DFT results

Compound, Symmetry, Case, Functional, Remark, Result, measured
ordered ZnS₀.₅Se₀.₅, P3m1, "+3% (11-20) biaxial strain, out-of-plane dimension fixed", r2SCAN, -, theoretical direct band gap 1.648 eV, -
MnFeNi₂, P4/mmm, "-3% (001) biaxial strain, out-of-plane dimension fixed", r2SCAN, -, net magnetization 0.0 μ_B/atom, -
PtNiGe₂, Pmn2₁, -, PBEsol, -, atomic volume 15 Å³ per atom, -
GeCrTe₃, -, 2D sheet, MS2, -, maximum local spin moment 2.753 Bohr magnetons, -
PdCo₃Ge₂Si₂, Pm, -, PBE, -, atomic volume 13 Å³ per atom, -
24R-carborundum, R3m, +1.5% axial strain in the [0001] direction, Tersoff (force field), -, energy relative to the unstrained structure 3.428 meV atom⁻¹; uniaxial stress (tension positive) 7.424 GPa, -
ordered Ge₀.₅Si₀.₅O₂, Cmmm, "uniaxial strain ∥ [100]: +2.4%, transverse dimensions constant", SevenNet-l3i5 (machine-learned potential), -, energy relative to the unstrained structure 7.797 meV atom⁻¹; uniaxial stress (tension positive) 11.46 GPa, -
SnGe₅Se₆, Pm, "+1% (001) biaxial strain, out-of-plane dimension fixed", PBEsol, -, average nearest-neighbor distance 2.672 angstrom; shortest Se–X distance (X in the first shell) 2.641 angstrom; distance from selenium to the furthest atom in its first coordination sphere 3.114 angstrom, -
siderite (iron(II) carbonate), R-3c, -, PBEsol, -, density of states within about 0.2 eV of the Fermi energy 0.931 states/eV per atom; degree of spin polarisation around EF -100 %; maximum local spin moment 3.392 Bohr magnetons, "ordered moment = 5 μB (calcite type, for Fe, neutron diffraction)"
In₃Se₂S, -, "2D sheet, biaxially strained in plane by +1%", PBEsol, -, energy relative to the unstrained structure 1.239 meV atom⁻¹; mean normal membrane stress (tension positive) 0.702 N/m, -
K₅CuSe₃, P-62m, -, PBEsol, -, formation energy from the elements -0.8 eV per atom, -
LaScAl₂O₆, R32, -, HSE06, -, theoretical electronic band gap 5.6 eV, -
HfWC₂, P4/mmm, lattice parameters set to HfTaC₂ values, PET-MAD-S 1.6 (machine-learned potential), -, Voigt–Reuss–Hill shear modulus 140.4 GPa; modulus of elasticity (Hill average) 349.5 GPa; elastic tensor component C11 399.6 GPa; elastic tensor component C12 192.6 GPa; elastic tensor component C13 89.00 GPa; elastic tensor component C33 509.2 GPa, -
MnFe3, P4/mmm, -2% biaxial strain in the (110) plane, SevenNet-l3i5 (machine-learned potential), doubtful: it relaxed to a cell whose proportions differ from the given one's by over 8%, atomic volume 11 Å³ per atom, -
TiSi₂O₆, C222, "C222 ordered phase, 33% dissimilar pairs", MACE-MPA-0 (machine-learned potential), -, atomic volume 16 Å³ per atom, -
ordered Ga₀.₂₅Al₀.₇₅As₀.₇₅P₀.₂₅, R3m, -, GW (G0W0@PBEsol), -, theoretical electronic band gap 1.8 eV, -
ordered Sc₀.₆Al₀.₄N, C2/m, "uniaxial strain ∥ [100]: +1.5%, transverse dimensions constant", PBEsol, -, theoretical direct band gap 1.357 eV, -
cubic PbTiO3, Pm-3m, -, optB88-vdW, -, compression modulus 173 GPa, "PbTiO3 (tetragonal perovskite, P4mm): bulk modulus = 82.4 GPa (Birch-Murnaghan fit, K0' assumed 4.0, X-ray diffraction compression)"
MgSnO2, Imma, -1.2% uniaxial strain along [010], LAK, -, theoretical direct band gap 1.939 eV, -
barium ferroniobate, P4/mmm, (110) plane strained biaxially by -3%, PBE+U, not the ground state, net magnetization 0.5 μ_B/atom, -
VMoS₂Te₂, P-6m2, lattice parameters set to WMoS₂Te₂ values, PBE+D3(BJ), -, net magnetization 0.1 μ_B/atom, -
SnSi₅Ge₆, Cm, -, vdW-DF-cx, doubtful: the gap is so narrow that the bands may be inverted, hole eff. mass (directional harmonic avg.) 0.095 m_0, -
Pb₆S₅Se, P-6m2, -, r2SCAN, -, theoretical electronic band gap 1.6 eV, -
HfTiSn3S5Se5, P3m1, -, PBE+D3(BJ), -, atomic volume 23 Å³ per atom, -
CsRbPtCl₆, F-43m, at 8 GPa, r2SCAN, -, theoretical electronic band gap 1.7 eV, -
TaMo₃S₈, Pmm2, -, GFN1-xTB (tight binding), doubtful: it relaxed to a cell whose proportions differ from the given one's by over 8%, density of states within about 0.4 eV of the Fermi energy 0.296 states/eV per atom, -
HfSnS₄, Cmmm, (001) plane strained biaxially by +1%, PBE, doubtful, density of states within about 0.2 eV of the Fermi energy 0.067 states/eV per atom, -
TiTaAl2, P2/m, -, PBE, -, density of states within about 0.2 eV of the Fermi energy 0.899 states/eV per atom; average vF 2.839 10⁵ m/s, -
Y₂TaAsO₈, Cm, (100) plane strained biaxially by -3%, PBE, doubtful, hole eff. mass (directional harmonic avg.) 3.804 m_0, -
ZrZn₂Al, P4/mmm, -, rSCAN, -, density of states within about 0.2 eV of the Fermi energy 0.302 states/eV per atom; average vF 6.582 10⁵ m/s, -
ZrSi3O8, C2/m, -, r2SCAN, doubtful: it includes the strain energy of another functional's geometry, formation energy from the elements -3.0 eV per atom, -
ordered Ga₀.₁₂₅Al₀.₈₇₅P, Pm, -1% axial strain in the [010] direction, PBEsol, -, hole eff. mass (directional harmonic avg.) 0.423 m_0; energy relative to the unstrained structure 0.807 meV atom⁻¹; uniaxial stress (tension positive) -1.272 GPa, -